4H-silicon carbide, molybdenum-on-silicon substitution, 4H, Si(k) site, neutral charge state, 2 unpaired electrons, defect concentration 1×10²⁰ cm⁻³ | r2SCAN + T-matrix and Boltzmann transport (remark: this method missed its lab check; leaves out scattering by the defect's spin or reorientation) | mean phonon-defect scattering rate (2 THz): 0.99 ns⁻¹ | mean phonon-defect scattering rate (3 THz): 18 ns⁻¹ | mean phonon-defect scattering rate (4 THz): 260 ns⁻¹ | mean phonon-defect scattering rate (6 THz): 110 ns⁻¹ | mean phonon-defect scattering rate (8 THz): 72 ns⁻¹ | mean phonon-defect scattering rate (12 THz): 73 ns⁻¹
β-gallium oxide, interstitial lithium, net charge +1 per defect, number density 1 x 10^20/cm^3, scattering by free charge carriers excluded | r2SCAN + T-matrix and Boltzmann transport (remark: this method missed its lab check on dopants that give free carriers; the defect's scattering is probably a little low) | mean phonon-defect scattering rate (1.5 THz): 1.3 ns⁻¹ | mean phonon-defect scattering rate (2 THz): 9.3 ns⁻¹ | mean phonon-defect scattering rate (3 THz): 49 ns⁻¹ | mean phonon-defect scattering rate (4 THz): 58 ns⁻¹ | mean phonon-defect scattering rate (6 THz): 69 ns⁻¹